PbGeBr4 (P2/m) by DD-r²SCANH -> theoretical bandgap 3.58 eV
Zn2ZrHf5O2 (Amm2), at 16 gigapascals by PBEsol -> density of states within about 0.2 eV of the Fermi energy 0.633 states/eV per atom
PdCoGeSi3 (R3m), same cell size and shape as CoNiGeSi3 by PBEsol -> compression modulus 237 GPa
Hf3TiRh4Si4 (Pm) by v2-sregTM -> density of states within about 0.4 eV of the Fermi energy 0.639 states/eV per atom
IrZrSi (P-62m) by PBEsol -> E_form -1.14 eV atom⁻¹
GaIn2Se2S (P3m1) by rev-vdW-DF2 -> CBM effective mass 0.08 m_e
LiAg2TaSe4 (I-4), -3% uniaxial strain along [100] by PBEsol -> theoretical bandgap 1.03 eV
alpha-tetrathiafulvalene (C6H4S4) (P21/c), +1.5% biaxial strain in (001), no Poisson relaxation by HSE06+D3(BJ) -> theoretical minimum direct band gap 2.272 eV, harmonic average of the effective mass of holes over crystal directions 2.155 m_e
CoOsZr2 (R-3m), (110)-plane biaxial strain: -1.5% by PBEsol+DMFT (remark: not the ground state) -> largest local d moment surviving at long times in the paramagnet 0.676 μ_B, max. d-shell μ_inst 1.537 μ_B, mass enhancement m*/m 1.935
NiCo2Ge2 (Pmma) by PBEsol -> V/N 12.1 Å³ per atom
Zn2Ga2S2Se3 (P-3m1) by PET-MAD-S 1.6+D3(BJ) (machine-learned potential) (remark: without LO-TO splitting) -> highest optical phonon frequency at Γ 417 cm-1
Co2NbTaSi4 (P-4m2) by PBEsol -> density of states within about 0.2 eV of the Fermi energy 0.800 states/eV per atom
Sn2MgSrSe4 (Cmmm), (100)-plane biaxial strain: -1.5% by r²SCAN -> longest Sn–neighbour distance in the first coordination sphere 2.977 Å, εzz (z normal to the (100) plane) 1.075 %
AuZr4 (C2/m) by r²SCAN -> density of states within about 0.2 eV of the Fermi energy 1.049 states/eV per atom
NbCs3O4 (Imm2), (001)-plane biaxial strain: -0.75% by HSE06 -> V/N 26.7 Å³ per atom
Al3Ni (Pmmm) by EAM (force field) -> min. optical phonon freq. at Γ (imag. as negative) 156.7 cm-1